First-principles data

Within PBE0-D3(BJ)//ωB97X-D3(BJ), the gas-phase ligand exchange HfCl4 + SiH2I2 → HfCl3I + SiH2ClI (remark: not checked against measurements) is found to have an enthalpy of reaction at 298 K of 4.0 kJ/mol.
Within ωB97M(2)//PBE0-D3(BJ), the gas-phase reaction SiH(NMe2)3 + NH3 → SiH(NH2)(NMe2)2 + HNMe2 (remark: not checked against measurements) is found to have a reaction enthalpy at 298 K of 5.4 kJ/mol.
Within ωB97M-V//PBE0-D3(BJ), the gas-phase reaction SiCl3I → SiCl3 + I is found to have a reaction enthalpy at 298 K of 294.8 kJ/mol.
Within CCSD(T)//PBE0-D3(BJ), the gas-phase reaction AlH2F → AlF + H2 (remark: not checked against measurements) is found to have a reaction enthalpy at 298 K of 58.8 kJ/mol.
the gas-phase reaction GaH2Et → GaH3 + C2H4 was studied in PBE0-D3(BJ) (remark: not checked against measurements), where its reaction enthalpy at 298 K equals 125.3 kJ/mol and its entropy of reaction at 298 K and 1 bar equals 124 J/(mol K).
the gas-phase reaction NbOCl3 → NbOCl2 + Cl was studied in ωB97M(2)//PBE0-D3(BJ) (remark: not checked against measurements), where its reaction enthalpy at 298 K equals 435.4 kJ/mol.
the gas-phase reaction ZnH(CF3) → Zn + CHF3 was studied in PBE0-D3(BJ) (remark: not checked against measurements), where its reaction enthalpy at 298 K equals -44.4 kJ/mol and its entropy of reaction at 298 K and 1 bar equals 107 J/(mol K).
Within CCSD(T)//ωB97X-D3(BJ), the gas-phase reaction HfCl4 + cyclo[CH2SiH2CH2SiH2] → Hf(CH2SiH2CH2SiH2Cl)Cl3 (second reactant: a molecular model of a carbosilane ring of two Si; surface modeled: a low-k organosilicate) (remark: not checked against measurements; the new group bends back onto the metal, which a surface may not allow; the bond is only partly broken in the product) is found to have an enthalpy of reaction at 298 K of -23.7 kJ/mol.
Within ωB97M-V//PBE0-D3(BJ), the gas-phase reaction SeH(OtBu) → SeH(OH) + Me2C=CH2 (remark: not checked against measurements) is found to have a reaction enthalpy at 298 K of 70.4 kJ/mol, a Gibbs free energy of reaction at 298 K and 1 bar of 18 kJ/mol, a Gibbs free energy of reaction at 500 K and 1 bar of -18 kJ/mol and a Gibbs free energy of reaction at 700 K and 1 bar of -53 kJ/mol.
Within ωB97M-V//PBE0-D3(BJ), the gas-phase reaction Te(OEt)2 → Te(OH)(OEt) + C2H4 (remark: not checked against measurements) is found to have a reaction enthalpy at 298 K of 63.1 kJ/mol, a Gibbs free energy of reaction at 298 K and 1 bar of 12 kJ/mol, a Gibbs free energy of reaction at 500 K and 1 bar of -24 kJ/mol and a Gibbs free energy of reaction at 700 K and 1 bar of -60 kJ/mol.
the vapor-phase conversion of CuCl into Cu(SiH2Cl)Cl2 via SiH2Cl2 oxidative addition was studied in CCSD(T)//ωB97X-D3(BJ) (remark: the same calculation in ωB97M-V missed its lab check on transition metals' reaction enthalpies; a large T1 diagnostic; a species has a lower, rearranged form; a species is a high-lying triplet, not what would really form), where its enthalpy of reaction at 298 K equals 209.5 kJ/mol.
Within ωB97M(2)//PBE0-D3(BJ), the gas-phase reaction AlBr3 + H2O → AlBr2(OH) + HBr (remark: not checked against measurements) is found to have a reaction enthalpy at 298 K of 17.1 kJ/mol.
Within ωB97M(2)//PBE0-D3(BJ), the gas-phase reaction SeHBr → Se + HBr (remark: not checked against measurements) is found to have a reaction enthalpy at 298 K of 159.8 kJ/mol.
Within optB88-vdW//PBE0-D3(BJ), the gas-phase reaction Ni(Me-amd)2 → NiH(Me-amd) + CH3NC(CH3)NCH2 (Me-amd: N,N'-dimethylacetamidinate) (remark: not checked against measurements; a ground state's spin is unsure) is found to have a reaction enthalpy at 298 K of 303.1 kJ/mol.
the addition OsO4(g) + Si2H6(g) → OsO2(SiH3O)2(g) was studied in r²SCAN-D4//ωB97X-D3(BJ) (remark: not checked against measurements), where its enthalpy of reaction at 298 K equals -207.4 kJ/mol.
the abstraction reaction IrF6 + H → IrF5 + HF in the gas phase was studied in r²SCAN-D4//ωB97X-D3(BJ) (remark: the same calculation in ωB97M-V missed its lab check on transition metals' reaction enthalpies; a ground state's spin is unsure; strong spin-orbit coupling is left out), where its enthalpy of reaction at 298 K equals -166.2 kJ/mol.